Crystal  Symmetry  System  Functional  Remark  ΔHf [eV atom⁻¹]
BiSb  Fm-3m  -  rSCAN  doubtful: it includes the strain energy of another functional's geometry  0.07
Ti3Si3N8  R3  -  GGA-PBE  doubtful: it includes the strain energy of another functional's geometry  -1.04
TiPt3Si4  Pm  -  GGA-PBE  -  -0.61
Mo4S5Se3  Pm  Pm-ordered, unlike-pair fraction 50%  rVV10  doubtful: it includes the strain energy of another functional's geometry  -0.79
Cu2CdWO4  I4mm  -  MS2  doubtful: it includes the strain energy of another functional's geometry  -0.79
SrGa2  P6/mmm  -  GGA-PBEsol  -  -0.50
Sc5InN6  C2/m  -  SevenNet-l3i5 (machine-learned potential)  -  -1.57
Fe4Co  Fmmm  -  MACE-MPA-0 (machine-learned potential)  -  -0.01
In3GaAs4  R3m  -  PET-OMAD-S (machine-learned potential)  -  -0.21
Na6MnO4  P6_3mc  -  PBE+U  -  -1.56
TiGe3O8  Pmmm  -  GGA-PBE  -  -1.97
MgSnO2  Imma  -  SevenNet-0+D3(BJ) (machine-learned potential)  -  -1.83
TiSnSSe3  P3m1  -  SevenNet-l3i5+D3(BJ) (machine-learned potential)  -  -0.78
RuNiSi  F-43m  -  GGA-PBE  -  0.05
ZrTa2TiSi4  Pmmm  -  GGA-PBE  -  -0.37
CsLiGe2  Imm2  -  r2SCAN+D3(BJ)  doubtful: it includes the strain energy of another functional's geometry  0.10
Au6SnGe  Pmm2  -  GGA-PBEsol  doubtful: it includes the strain energy of another functional's geometry  0.01
BiSbTe3  R3m  R3m-ordered, unlike-pair fraction 50%  revPBE+D3(BJ)  doubtful: it includes the strain energy of another functional's geometry  -0.19
Ca5Cl2Br8  P4/n  -  PET-OMAD-S (machine-learned potential)  -  -2.21
BiP3Se2Te4  Imm2  -  GGA-PBEsol  -  0.13
Mg4Sn3SiN8  P3m1  -  GGA-PBE  -  -0.36
SrPbTi2O6  Fm-3m  -  r2SCAN meta-GGA  doubtful: it includes the strain energy of another functional's geometry  -3.03
Ga2Al3BN6  P3m1  -  r2SCAN meta-GGA  doubtful: it includes the strain energy of another functional's geometry  -1.10
In3GaP4  R3m  -  MACE-MPA-0 (machine-learned potential)  -  -0.26